First-principles data

- NbSi₂Ti (#71), [010] axis strained uniaxially by -2.4%: PBEsol density of electronic states g(E) within roughly 0.2 eV on either side of the Fermi level 0.538 states/eV per atom, ⟨v_F⟩ 5.147 10⁵ m/s, elastic strain energy 4.047 meV per atom, uniaxial stress σ (positive in tension) -3.299 GPa
- Cl₆MnTi, two-dimensional structure: HSEsol magnetization M 0.62 Bohr magnetons per atom